Simulation summary

r2SCAN meta-GGA gives AgSnF6 [P-1] a Λ at κ$_{cum}$/κ$_{L}$ = 0.5 (r2SCAN phonon BTE, 300 K) of 9.7 nm and a 4ph scattering rate Γ$_{4ph}$ normalised by the total rate for heat-carrying modes at 300 K (BTE with r2SCAN force constants) of 23.0 %. r2SCAN meta-GGA gives Ta$_{7}$GdO$_{19}$ [P-6c2] a Λ at κ$_{cum}$/κ$_{L}$ = 0.5 (r2SCAN phonon BTE, 300 K) of 11.5 nm and a 4ph scattering rate Γ$_{4ph}$ normalised by the total rate for heat-carrying modes at 300 K (BTE with r2SCAN force constants) of 12.0 %. r²SCAN+rVV10 gives Pt$_{2}$TlS$_{3}$ [P-3m1] a Λ at κ$_{cum}$/κ$_{L}$ = 0.5 (r2SCAN phonon BTE, 300 K) of 20.4 nm and a 4ph scattering rate Γ$_{4ph}$ normalised by the total rate for heat-carrying modes at 300 K (BTE with r2SCAN force constants) of 9.2 %. r²SCAN+rVV10 gives carbon [Immm] a Λ at κ$_{cum}$/κ$_{L}$ = 0.5 (r2SCAN phonon BTE, 300 K) of 528.9 nm, a r2SCAN-BTE orientationally averaged lattice thermal conductivity at 300 K in the isotopically pure limit of 84.22 W m-1 K-1 and a 4ph scattering rate Γ$_{4ph}$ normalised by the total rate for heat-carrying modes at 300 K (BTE with r2SCAN force constants) of 1.0 %.